[HSE06-D3(BJ)//r²SCAN+rVV10] ScF3(100) at its fivefold site, reaction Sc(tfac)3* → Sc vacancy + Sc(tfac)3(g) (tfac = trifluoroacetylacetonate) at a top Sc atom (originally bonded to 5 F), 1.62 nm² cell (remark: not checked against measurements; a state may be metastable; crowded by its periodic images; includes a rearrangement of the surface; the vacancy's form may be peculiar to r2SCAN+rVV10): desorption energy of the volatile etch product = 3.16 eV
[RPBE//r²SCAN+rVV10] fluorinated monoclinic HfO2(-111), with 18.3 F per nm², reaction HfH3* + F* → Hf vacancy + HfH3F(g) at a top Hf atom (originally bonded to 6 F; already out on the surface, 6.3 Å from its lattice site), in a rebuilt form of the surface, 1.31 nm² cell (remark: not checked against measurements; includes a rearrangement of the surface; the surface has many rebuilt forms, and lower ones may exist; the surface is metastable, as it has a lower form): desorption energy of the volatile etch product = 0.86 eV
[HSE06-D3(BJ)//r²SCAN+rVV10] (100) surface of β-ZrF₄, reaction Zr(NMe3)* + 4 F* → Zr vacancy + ZrF4(NMe3)(g) at a top Zr atom (originally bonded to 6 F), surface unit cell of 1.54 nm² (remark: not checked against measurements): desorption energy of the volatile etch product = 3.62 eV
[rev-vdW-DF2//r²SCAN+rVV10] GaF₃(011̄2) with a single GaF₃ unit added, reaction Ga(C2H5)2* + F* → GaF(C2H5)2(g) at the added Ga atom (originally bonded to 6 F), surface unit cell of 2.01 nm² (remark: not checked against measurements): desorption energy of the volatile etch product = 2.40 eV